DFT results

| Crystal | Symmetry | Method | ΔE_mix vs. Cmc21 Na₂S₃ and Cmc21 Na₂Se₃ [meV per atom] |
|---|---|---|---|
| Na₄Se₅S | No. 8 | vdW-DF-cx | 19.50 |